First-principles data

At the LDA level, tin monoxide [Pmn2$_1$] (remark: without LO-TO splitting) shows a maximum zone-center phonon frequency (no LO-TO splitting) of 473 cm-1.
At the PBEsol level, ordered Mg$_{0.5}$Cd$_{0.5}$Te [P-4m2] (-1.6% strain applied along the [001] axis) (remark: doubtful: the differences between the cells may be largely numerical noise or rounding) shows a lowest Γ-point phonon frequency excluding acoustic modes (imaginary reported as negative) of 47.83 cm-1.
According to PBE, AsEuPZn$_2$ [P3m1] (remark: doubtful) has a DOS within ~0.2 eV of E$_F$ of 0.362 states/eV per atom and a DOS spin polarization near E$_F$ of 85.12 %.
According to PET-OMat-S+D3(BJ) (machine-learned potential), Cd$_2$HgS$_3$ [I-4m2] ((001) in-plane biaxial strain of -1%) (remark: without LO-TO splitting) has a maximum zone-center phonon frequency (no LO-TO splitting) of 284 cm-1.
At the PBE+D3(BJ) level, In3GaSe2S2 [P3m1] (-1.5% biaxial strain in the (0001) plane) shows a CBM effective mass of 0.13 mₑ.
According to PBEsol, TaNb3N4 [Imm2] (-2.4% biaxial strain in the (001) plane) has a largest Nb–ligand distance in the first coordination shell of 2.194 Å and a lattice strain perpendicular to the (001) planes of 1.596 %.
At the r²SCAN level, ordered In$_{0.2}$Ga$_{0.8}$Sb [Cm] (remark: doubtful: the gap is so narrow that the bands may be inverted) shows a m$_h$* (harmonic average over directions) of 0.045 mₑ.
According to r²SCAN+rVV10, MoSe$_2$Te$_2$W [P3m1] has a lowest Γ-point phonon frequency excluding acoustic modes (imaginary reported as negative) of 15.03 cm-1.